First-principles data

Within DFT-HSE06, the (010) surface of ZrCoSi in Pnma (7.6 Å film) (remark: doubtful: it includes the strain energy of another functional's geometry) is found to have a surface energy of 2.67 J/m2.

The (110) surface of Nb5Mo in P4/mmm (9.2 Å film) was studied in HISS (remark: doubtful: it includes the strain energy of another functional's geometry), where its surface energy equals 2.51 J/m2.

Within DFT-PBEsol, the (100) face of Mg3S2Se in Immm (thickness t = 5.6 Å) is found to have a surface energy of 1.08 J/m2.

Within SevenNet-0 (machine-learned potential), the (100) surface of CsCuF3 in P4/mbm (9.7 Å film) is found to have a surface energy of 0.16 J/m2.

The (110) face of CoGa4Rh3 in P4/mmm (thickness t = 8.4 Å) was studied in PET-OMat-S (machine-learned potential), where its surface energy equals 1.16 J/m2.

The (100) surface of LaPdSb2 in P4/nmm (9.0 Å film) was studied in DFT-HSE06 (remark: doubtful: it includes the strain energy of another functional's geometry), where its surface energy equals 0.85 J/m2.

The (110) surface of VPt8 in I4/mmm (5.9 Å film) was studied in DFT-HSE06 (remark: doubtful: it includes the strain energy of another functional's geometry), where its surface energy equals 1.84 J/m2.

The (11-20) face of B2W in R-3m (thickness t = 4.5 Å) was studied in r²SCAN+SOC (remark: doubtful: it includes the strain energy of another functional's geometry), where its surface energy equals 2.94 J/m2.

The (10-10) face of Co3IrNb2 in P6_3/mmc (thickness t = 12.3 Å) was studied in DFT (LDA) (remark: doubtful: it includes the strain energy of another functional's geometry), where its surface energy equals 3.11 J/m2.

The (110) face of In4La3Mg2 in C2/m (thickness t = 9.0 Å) was studied in DFT-PBEsol, where its surface energy equals 0.88 J/m2.

The (111) surface of Rb2MnI6 in Fm-3m (12.8 Å film) was studied in PET-OMat-S (machine-learned potential), where its surface energy equals 0.03 J/m2.

The (100) face of CrNi3Pt in C2/m (thickness t = 12.7 Å) was studied in r²SCAN+rVV10, where its surface energy equals 2.61 J/m2.

The (110) face of InIr2Ti in P4/mmm (thickness t = 8.4 Å) was studied in MACE-MPA-0 (machine-learned potential), where its surface energy equals 1.55 J/m2.

Within MS1, the (110) face of Ni3Y2 in Cmce (thickness t = 8.8 Å) (remark: doubtful: it includes the strain energy of another functional's geometry) is found to have a surface energy of 1.58 J/m2.

The (10-11) face of Al7La6 in R-3m (thickness t = 9.9 Å) was studied in DFT-HSE06 (remark: doubtful: it includes the strain energy of another functional's geometry), where its surface energy equals 1.04 J/m2.

The (0001) face of AsCuZn in P-3m1 (thickness t = 21.6 Å) was studied in DFT-r2SCAN, where its surface energy equals 0.56 J/m2.

The (11-20) face of KN3 in R-3m (thickness t = 8.3 Å) was studied in r²SCAN+rVV10 (remark: doubtful: it includes the strain energy of another functional's geometry), where its surface energy equals 0.23 J/m2.

The (100) face of Ge2Pd2U in I4/mmm (thickness t = 6.1 Å) was studied in DFT (LDA) (remark: not the ground state; doubtful: it includes the strain energy of another functional's geometry), where its surface energy equals 1.78 J/m2.

Within PET-OMat-S (machine-learned potential), the (100) face of AlBTa in Cmcm (thickness t = 9.9 Å) is found to have a surface energy of 2.70 J/m2.

Within r²SCAN+SOC, the (100) face of As2B2GaSb in Imm2 (thickness t = 5.3 Å) (remark: doubtful: it includes the strain energy of another functional's geometry) is found to have a surface energy of 0.81 J/m2.

The (110) face of BeGeSb2 in I-42d (thickness t = 4.1 Å) was studied in DFT-HSE06 (remark: doubtful: it includes the strain energy of another functional's geometry), where its surface energy equals 0.62 J/m2.

The (10-10) face of Cu2LiP2Yb in P-3m1 (thickness t = 3.4 Å) was studied in DFT-r2SCAN, where its surface energy equals 1.57 J/m2.

The (100) surface of Y4BiTe3 in I4/mmm (9.2 Å film) was studied in DFT-PBEsol, where its surface energy equals 0.47 J/m2.

Within HISS, the (100) face of AlFe5Mn2 in I4/mmm (thickness t = 7.7 Å) (remark: doubtful: it includes the strain energy of another functional's geometry) is found to have a surface energy of 0.60 J/m2.